DFT results

compound & space group & case & method & magnetization M [μB per atom] \\
\hline
La$_2$FeIr$_4$Sn$_3$ & P-4m2 & on the lattice of La2FeIr4Ge3 & mBEEF & 0.2 \\
NiAgPd$_2$Au$_2$ & P3m1 & - & PBEsol+SOC & 0.1 \\